First-principles data

With r²SCAN, we obtain for ordered RbTlI2.5Br1.5 (#99) a volumetric mass density of 4.58 g cm⁻³, a ΔE vs. competing phases of 20 meV/atom and an E_coh of 2.27 eV/atom.

Calculations on shandite Ni3Pb2S2 with r²SCAN yield a volumetric mass density of 8.73 g cm⁻³, a ΔE vs. competing phases of 4 meV/atom, an E_coh of 4.02 eV/atom and a total DOS at the Fermi energy of 0.46 per eV per atom. When it is measured, the density is 8.867 g/cm³ (β, shandite, X-ray).

Calculations on LaMgPb (I4/mmm) with r2SCAN+rVV10 yield a volumetric mass density of 6.97 g cm⁻³, a ΔE vs. competing phases of -46 meV/atom, an E_coh of 3.67 eV/atom and a total DOS at the Fermi energy of 0.48 per eV per atom.

Calculations on Cd8Te7Cl2 (#8) with r2SCAN+rVV10 yield a volumetric mass density of 5.23 g cm⁻³, a ΔE vs. competing phases of 60 meV/atom and an E_coh of 2.43 eV/atom.

With r2SCAN+rVV10, we obtain for RbCl3 (R-3m) a volumetric mass density of 2.86 g cm⁻³, a ΔE vs. competing phases of 20 meV/atom and an E_coh of 2.47 eV/atom.

With r²SCAN, we obtain for Cu3BeP2 (#115) a volumetric mass density of 5.56 g cm⁻³, a ΔE vs. competing phases of 55 meV/atom, an E_coh of 3.85 eV/atom and a total DOS at the Fermi energy of 0.33 per eV per atom.

Calculations on Cu3Ga3Se4Br4 (I222) with r2SCAN+D4 yield a volumetric mass density of 5.04 g cm⁻³ and a ΔE vs. competing phases of 5 meV/atom.

Calculations on Sc3Be8P8 (#12) with r²SCAN yield a volumetric mass density of 2.69 g cm⁻³, a ΔE vs. competing phases of 7 meV/atom, an E_coh of 4.43 eV/atom and a total DOS at the Fermi energy of 0.24 per eV per atom.